Cs4Fe5O10 in C2 by r2SCAN+U => enthalpy of formation -1.65 eV/atom